{"formula": "triclinic Ba15WP48", "sg": "P1", "xc": "r2SCAN+rVV10", "bulk modulus K [GPa]": 44}
{"formula": "Ba3Sn2", "sg": "P4/mbm", "xc": "DFT-r2SCAN", "computed band gap [eV]": 0.00}
{"formula": "tetragonal Hf3Si2", "sg": "P4/mbm", "xc": "a learned potential, on slabs that it relaxed and DFT didn't", "area-weighted surface energy of the Wulff shape (MLIP-relaxed slabs, no DFT relaxation) [J/m²]": 2.39, "percentage area of the dominant form in the equilibrium habit, from slabs optimised with a machine-learned interatomic potential and not DFT [%]": 34.9, "flatness of the equilibrium crystal shape from slabs relaxed with a machine-learning potential rather than DFT": 1.01, "Wulff shape elongation (MLIP-relaxed slabs, no DFT relaxation)": 1, "sphericity of the equilibrium crystal shape from slabs relaxed with a machine-learning potential rather than DFT": 0.97}
{"formula": "orthorhombic GdUTe6", "sg": "Amm2", "xc": "r2SCAN+rVV10", "E_exf [meV/Å^2]": 23.6}
{"formula": "rhombohedral ordered Cd0.8Zn0.2S", "sg": "R3m", "case": "gap: HSE06, wavelength: 589, thickness: 500", "xc": "an independent-particle absorption spectrum (r2SCAN, shifted to HSE06's gap)", "computed absorption onset offset E_onset − E_g [eV]": 0.04, "real refractive index (589 nm)": 2.48, "birefringence Δn at 589 nm": 0.004}
{"formula": "orthorhombic Cr3B4", "sg": "Immm", "xc": "DFT-r2SCAN", "bulk modulus K [GPa]": 215}
{"formula": "triclinic LiPb2NiO6", "sg": "P1", "xc": "DFT-r2SCAN", "modulus of rigidity [GPa]": 58, "Young's modulus [GPa]": 146}
{"formula": "orthorhombic CaMgO2", "sg": "Pnma", "xc": "the study of doping limits (r2SCAN, against HSE06's band edges)", "upper limit of the Fermi level under n-type doping, measured down from the CBM [eV]": -0.01, "p-type Fermi-level pinning energy above the valence-band maximum [eV]": 0.29}